DFT results

When the reaction Rh(acac)(cod)* → Rh(cod)* + acac* on Rh(211) precovered with 11.2 H per nm² (1.78 nm² cell, acac: acetylacetonate, cod: 1,5-cyclooctadiene) is calculated with harmonic transition-state theory on r2SCAN+rVV10//rev-vdW-DF2 (remark: the same calculation in rev-vdW-DF2 missed its lab check on clean surfaces' barriers; any barrier to entering the layer is left out; only an estimate, as no saddle converged; the slab's lower magnetic state isn't used; may be too fast, as any rise to the separated fragments isn't counted), the log10 of the reactive sticking coefficient at 300 °C, neglecting site blocking by the layer is 0.0.
We ran harmonic transition-state theory on r2SCAN+rVV10//rev-vdW-DF2 on cleavage of one Mo–N(CH3)2 bond in adsorbed Mo((CH3)3CN)2(N(CH3)2)2 to give Mo((CH3)3CN)2(N(CH3)2)* + N(CH3)2* on the Mo(321) slab precovered by 5.4 CH3 species per nm² (1.67 nm² surface supercell) (remark: the same calculation in rev-vdW-DF2 missed its lab check on clean surfaces' barriers; the barrier may be far too high, as the path may not begin at the reactant's lowest pose; the saddle has no imaginary mode on a rigid slab; the layer rearranges into a higher form than its reference, and a lower one may exist; the search may have missed a lower arrangement of the layer; may be too fast, as any rise to the separated fragments isn't counted) and found that its log10 of the reactive sticking coefficient at 300 °C, neglecting site blocking by the layer is -0.1.
We ran harmonic transition-state theory on RPBE//rev-vdW-DF2 on the reaction Ir(C2H4)2(acac)* → Ir(C2H4)(acac)* + C2H4* on Ir(111) precovered with 6.2 CH3 per nm² (1.61 nm² cell, acac: acetylacetonate) (remark: a lower path may have been missed; no saddle was found on the path; may be too fast, as any rise to the separated fragments isn't counted) and found that its log10 of the reactive sticking coefficient at 300 °C, neglecting site blocking by the layer is -48.5.
When HI(ads) → H(ads) + I(ads) on Ru(0001) at 6.9 nm⁻² Cl precoverage (1.02 nm² surface supercell) is calculated with harmonic transition-state theory on r2SCAN+rVV10//rev-vdW-DF2 (remark: the same calculation in rev-vdW-DF2 missed its lab check on clean surfaces' barriers; any barrier to entering the layer is left out), the log10 of the reactive sticking coefficient at 300 °C, neglecting site blocking by the layer is -0.5.